DFT results

formula; system; functional; remark; thermodynamically stable charge state for all Fermi levels in the gap of amorphous In₃GaZn₂O₈ [e]
Sn on In's site near the interface of amorphous Al2O3 on amorphous In3GaZn2O8; 6.6 Å into the amorphous In3GaZn2O8 from interface 1, at a site bonded to 6 O; TASK; "one site in one model; shallow levels aren't counted"; 1